Simulation summary

With GAM, we obtain for Sr2OTe (space group P4/nmm) an electron effective mass m* of 0.38 m0.
With mBJ, we obtain for MgYCuP2 (space group P3m1) an electron effective mass m* of 0.53 m0.
Calculations on La2C2N4BrCl (space group P-1) (2 + 2 superlattice) with DFT-PBEsol (remark: doubtful) yield an electron effective mass m* of 1.86 m0.
With OFR2, we obtain for MgCdHg2Se4 (space group Pmm2) (remark: doubtful: the gap is so narrow that the bands may be inverted) an electron effective mass m* of 0.04 m0.
With DFT (r2SCAN), we obtain for RbScSeS (space group Pm) (3 + 3 superlattice) (remark: doubtful) an electron effective mass m* of 0.82 m0.
With DFT (r2SCAN), we obtain for KCuC2 (space group P4/mmm) an electron effective mass m* of 0.53 m0.
With PBEsol+D3(BJ), we obtain for SnGeSe4 (space group P222_1) (2 + 2 superlattice) an electron effective mass m* of 0.26 m0.
Calculations on wurtzite-derived Zn2SbN3 with revTPSS (remark: doubtful: the gap is so narrow that the bands may be inverted) yield an electron effective mass m* of 0.05 m0.